Calculated properties

Formula & Symmetry & Case & Functional & Remark & Estimated ideal tensile strength σ_ideal at the r2SCAN peak-stress strain [GPa] \\
\hline
GaN & P63mc & ordered alloy with Al on 1 of 2 Ga sites, wurtzite structure, neutral GaAlN2 cell of symmetry P3m1, Al fills whole (0001) planes, in tension along [0001], other stresses relaxed & HSE06 on r2SCAN geometries & not checked against measurements; earlier instabilities weren't tested & 38.4 \\
Si & Fd-3m & uniaxial tension along [111] superimposed on a constant hydrostatic pressure of 4 GPa, other stress components relaxed, stress and strain relative to the hydrostatic state & HSE06 on r2SCAN geometries & not checked against measurements & 26.7 \\